{"formula": "K3YB2O6", "sg": "Pnnm, No. 58", "case": "S_O (site 2 of 2), 1 of 24 replaced", "xc": "DFT (PBEsol)", "ΔE_sub [eV]": 3.29}
{"formula": "Ti2ZnN", "sg": "P63/mmc", "case": "V substituting for Ti, 1 in 16", "xc": "r2SCAN meta-GGA", "ΔE_sub [eV]": 0.79}
{"formula": "beta-ZrSi", "sg": "Cmcm", "case": "Hf substituting for Zr, 1 in 12", "xc": "r2SCAN meta-GGA", "ΔE_sub [eV]": 0.28}
{"formula": "LaYO3 (lanthanum yttrium oxide)", "sg": "P-6m2, No. 187", "case": "Zr_La, 1 of 6 replaced", "xc": "PET-MAD-S 1.6 (machine-learned potential)", "ΔE_sub [eV]": 0.37}
{"formula": "V3Ag2", "sg": "I4/mmm, No. 139", "case": "Fe_V (8-fold site), 1 of 15 replaced", "xc": "MS-PBEl", "remark": "doubtful: it includes the strain energy of another functional's geometry", "ΔE_sub [eV]": 0.41}
{"formula": "PbFCl-type europium oxychloride", "sg": "P4/nmm, No. 129", "case": "F_O, 1 of 8 replaced", "xc": "HSE06 hybrid DFT", "remark": "doubtful: the run may have ended in a false, metastable or unconverged electronic or spin state", "ΔE_sub [eV]": -1.46}
{"formula": "Mg2SiO4 (magnesium orthosilicate)", "sg": "P-3m1, No. 164", "case": "Na_Mg (site 1 of 2), 1 of 12 replaced", "xc": "HSE06 hybrid DFT", "remark": "doubtful: it includes the strain energy of another functional's geometry", "ΔE_sub [eV]": 5.26}
{"formula": "luzonite (Cu3AsS4)", "case": "Au_As, 1 of 4 replaced", "xc": "optB88-vdW", "remark": "doubtful: it includes the strain energy of another functional's geometry", "ΔE_sub [eV]": 0.58}
{"formula": "AgNCO", "sg": "P2_1/m, No. 11", "case": "Bi_C, 1 of 8 replaced", "xc": "r2SCAN meta-GGA", "remark": "doubtful: it includes the strain energy of another functional's geometry", "ΔE_sub [eV]": 3.62}
{"formula": "HfPd2Te6", "sg": "P-3m1, No. 164", "case": "Pt_Pd, 1 of 8 replaced", "xc": "rVV10", "ΔE_sub [eV]": -0.26}
{"formula": "BaTa2O6 (barium metatantalate)", "sg": "C2/m, No. 12", "case": "Nb_Ta, 1 of 12 replaced", "xc": "HSE06 hybrid DFT", "remark": "doubtful: two programs disagree under PBEsol", "ΔE_sub [eV]": 0.56}
{"formula": "HfZrBi", "sg": "Pnma, No. 62", "case": "Mg_Bi, 1 of 8 replaced", "xc": "HSE06 hybrid DFT", "ΔE_sub [eV]": 2.13}
{"formula": "TaW2N3", "sg": "P3m1, No. 156", "case": "C_N (site 3 of 6), 1 of 24 replaced", "xc": "DFT-LDA", "remark": "doubtful: it includes the strain energy of another functional's geometry", "ΔE_sub [eV]": 2.44}
{"formula": "MnNi3Se4", "sg": "P-43m, No. 215", "case": "As_Se, 1 of 16 replaced", "xc": "SevenNet-l3i5 (machine-learned potential)", "ΔE_sub [eV]": 0.26}
{"formula": "Ca2Mg3La", "sg": "P4/mmm, No. 123", "case": "Sr_La, 1 of 4 replaced", "xc": "OFR2", "ΔE_sub [eV]": 0.16}
{"formula": "Zr5Pb3Sb", "sg": "P63/mcm", "case": "In substituting for Pb, 1 in 12", "xc": "r²SCAN+SOC", "remark": "doubtful: it includes the strain energy of another functional's geometry", "ΔE_sub [eV]": 0.04}
{"formula": "LaNi2In", "sg": "Pmma", "case": "Mg substituting for In, 1 in 8", "xc": "DFT-LDA", "remark": "doubtful: it includes the strain energy of another functional's geometry", "ΔE_sub [eV]": 0.63}
{"formula": "Zr3NiCu2Al3", "sg": "P31m, No. 157", "case": "Fe_Cu, 1 of 6 replaced", "xc": "mBEEF", "remark": "doubtful: it includes the strain energy of another functional's geometry", "ΔE_sub [eV]": 0.34}
{"formula": "TiSn3S4Te4", "sg": "Cm, No. 8", "case": "Cl_Te (site 1 of 3), 1 of 8 replaced", "xc": "vdW-DF3-opt1", "remark": "doubtful: it includes the strain energy of another functional's geometry", "ΔE_sub [eV]": -1.63}
{"formula": "IrSn", "sg": "P-3m1, No. 164", "case": "Ti_Sn, 1 of 18 replaced", "xc": "r2SCAN meta-GGA", "ΔE_sub [eV]": -0.34}
{"formula": "CuO (cupric oxide)", "sg": "P4_2/mmc, No. 131", "case": "Sn_Cu, 1 of 16 replaced", "xc": "DFT (PBEsol)", "ΔE_sub [eV]": -0.49}
{"formula": "Mg6TiO8", "sg": "Fm-3m, No. 225", "case": "Sb_Mg, 1 of 24 replaced", "xc": "PET-OMat-S+D3(BJ) (machine-learned potential)", "ΔE_sub [eV]": 6.17}
{"formula": "BaZn5", "sg": "Cmcm, No. 63", "case": "Au_Zn (site 2 of 3), 1 of 20 replaced", "xc": "rVV10", "remark": "doubtful: it includes the strain energy of another functional's geometry", "ΔE_sub [eV]": -0.47}
{"formula": "Ti8N4O", "sg": "P-4m2", "case": "C substituting for N (site 2 of 3), 1 in 8", "xc": "rMS-RPBEl", "remark": "doubtful: it includes the strain energy of another functional's geometry", "ΔE_sub [eV]": 1.35}
{"formula": "AlB2", "sg": "P6/mmm", "case": "Sn substituting for Al, 1 in 8", "xc": "DFT-LDA", "remark": "doubtful: it includes the strain energy of another functional's geometry", "ΔE_sub [eV]": 3.54}
{"formula": "CaMn2SnO6", "sg": "R3, No. 146", "case": "Co_Mn (site 2 of 2), 1 of 8 replaced", "xc": "r²SCAN+rVV10", "ΔE_sub [eV]": 1.93}
{"formula": "Ga3AlP2Sb2", "sg": "Cmm2, No. 35", "case": "B_Ga (site 2 of 2), 1 of 12 replaced", "xc": "DFT-LDA", "remark": "doubtful: it includes the strain energy of another functional's geometry", "ΔE_sub [eV]": 1.40}
{"formula": "Mg2AgInTe4", "sg": "I-42m, No. 121", "case": "Ge_In, 1 of 4 replaced", "xc": "OFR2", "ΔE_sub [eV]": 1.53}
{"formula": "YPd5Ga", "sg": "P4/mmm", "case": "Sn substituting for Ga, 1 in 4", "xc": "BLYP", "remark": "doubtful: it includes the strain energy of another functional's geometry", "ΔE_sub [eV]": 0.22}
{"formula": "Fr4AuBr3", "sg": "Cmmm, No. 65", "case": "Ag_Au, 1 of 4 replaced", "xc": "PET-MAD-S 1.6 (machine-learned potential)", "remark": "doubtful: it relaxed to a cell whose proportions differ from the given one's by over 8%", "ΔE_sub [eV]": 0.93}
{"formula": "Cu2HfSe3", "sg": "P-1", "case": "P substituting for Se (next to 3 Cu and 3 Hf), 1 in 12", "xc": "r2SCAN meta-GGA", "ΔE_sub [eV]": 0.98}
{"formula": "Sc5Pd4Si6", "sg": "C2/m", "case": "Mg substituting for Sc (12-fold site), 1 in 10", "xc": "mBEEF", "remark": "doubtful: it includes the strain energy of another functional's geometry", "ΔE_sub [eV]": 1.68}